Q: What does r2SCAN+rVV10 give for a substitutional Bi impurity at the Sn site (Bi_{Sn}) in SnSbAs₂ in R3m (14.3% Bi)?
A: The N(E) within ~0.4 eV of E_F is 0.373 states/eV per atom.

Task: estimate the DFT-PBEsol result for a neutral Na vacancy in Na2CrO4 in I-42m (28-atom cell).
Answer: net spin magnetisation per cell 1 Bohr magnetons and maximum local spin moment 0.079 Bohr magnetons

Q: What does PBEsol+DMFT give for FeGa in R-3m?
A: The largest lasting magnetic moment of any d shell in the paramagnetic regime is 1.638 Bohr magnetons and the maximum instantaneous local moment of a d shell is 2.239 Bohr magnetons.

Task: estimate the DFT-HSE06 result for a neutral S vacancy (V_{S}) (site 3 of 4) in Bi₅S₇ in C2/m (36-atom cell, S-rich) (remark: doubtful: it includes the strain energy of another functional's geometry).
Answer: formation energy E_f 0.75 eV

Q: What does DFT-PBEsol give for a substitutional Ge impurity at the vanadium site (Ge_{V}) in zircon-type lutetium orthovanadate in I4₁/amd (1 in 6)?
A: The substitutional energy is 5.11 eV.

Task: estimate the DFT-r2SCAN result for a neutral Sn vacancy (V_{Sn}) in Pd₂AuSn in P4/mmm (32-atom cell).
Answer: N(E) within ~0.4 eV of E_F 0.381 states/eV per atom

Q: What does DFT-HSE06 give for the (001) surface of Nb4InTe4Se4 in F-43m (11.0 Å film)?
A: The N(E) within ~0.2 eV of E_F is 0.362 states/eV per atom.

Task: estimate the DFT-PBEsol result for PtNi₃Cu₂Al₄ in P3m1.
Answer: formation energy -0.44 eV/atom

Task: estimate the SOGGA result for Ba₃Ni₂RuIr₃As₆ in F222 (remark: doubtful: it includes the strain energy of another functional's geometry).
Answer: formation energy -0.63 eV/atom

Task: estimate the HSE06@PBE result for a (100)-oriented Ge₄Si surface in C2/m (11.5 Å film, hydrogen-capped).
Answer: EA 3.31 eV

Task: estimate the r2SCAN+SOC result for a (110)-oriented La₃Zn₂Al surface in P4/mmm (13.0 Å film).
Answer: surface energy σ 0.84 J m-2

Task: estimate the DFT-HSE06 result for Ni substituting for Pd (site 1 of 7) in Mo3Pd13 in Amm2 (1 in 26).
Answer: N(E) within ~0.4 eV of E_F 0.576 states/eV per atom

Task: estimate the DFT-PBEsol result for Ta₂WMo₂ in Fmm2.
Answer: formation energy -0.09 eV/atom

Q: What does r2SCAN+SOC give for Cd substituting for Zn (site 5 of 7) in MgHfZn11 in P-1 (1 in 22) (remark: doubtful: it includes the strain energy of another functional's geometry)?
A: The substitutional energy is 0.42 eV.

Q: What does DFT-r2SCAN give for a (11-20) film of CTa2 (about 8 Å thick)?
A: The N(E) within ~0.2 eV of E_F is 0.574 states/eV per atom.

Task: estimate the optB86b-vdW result for Sn₃SiGe in Imma (remark: doubtful: it includes the strain energy of another functional's geometry).
Answer: formation energy 0.11 eV/atom

Task: estimate the r2SCAN+D3(BJ) result for VMo₂TaS₈ in P-6m2.
Answer: N(E) within ~0.4 eV of E_F 0.216 states/eV per atom, degree of spin polarisation around E_F -24.06 % and maximum local spin moment 1.098 Bohr magnetons

Task: estimate the optPBE-vdW result for VCo₉Al₂ in P4/mmm (remark: doubtful).
Answer: N(E) within ~0.4 eV of E_F 1.391 states/eV per atom, degree of spin polarisation around E_F -59.06 % and maximum local spin moment 1.300 Bohr magnetons

Task: estimate the DFT-r2SCAN result for RhBiS₂ in R-3m.
Answer: N(E) within ~0.4 eV of E_F 0.192 states/eV per atom

Q: What does DFT-HSE06 give for TaW7 in Pm-3?
A: The Poisson's ratio (Voigt–Reuss–Hill average) is 0.317.

Q: What does DFT-PBEsol give for the (010) surface of Fr2Na3I5 in C2/m (4.9 Å film)?
A: The EA is 1.72 eV.

Task: estimate the DFT-HSE06 result for a substitutional Ge impurity at the P site (Ge_{P}) (next to 4 Ga) in In₂Ga₄P₅As in R3 (1 in 10) (remark: doubtful: it includes the strain energy of another functional's geometry).
Answer: substitutional energy 1.61 eV

Q: What does DFT-PBEsol give for Sr₅SSe₄ in I4/mmm?
A: The V/N is 29.1 Å³ per atom.

Task: estimate the optPBE-vdW result for a neutral La vacancy (6-fold site) in La3CuN3 in P4/mmm (28-atom cell).
Answer: N(E) within ~0.4 eV of E_F 0.180 states/eV per atom